Calculated properties

drift-diffusion with HSE06 capture coefficients and radiative matrix elements predicts that a 8 nm film of Al5Ga17In14N36 doped with barium has a log10 of the IQE at an injection current density of 10 A/cm² of -0.430 %.

drift-diffusion with HSE06 capture coefficients and radiative matrix elements predicts that Ba in 10 nm of Al9Ga12In15N36 has a log10 of the IQE at an injection current density of 10 A/cm² of 0.239 %.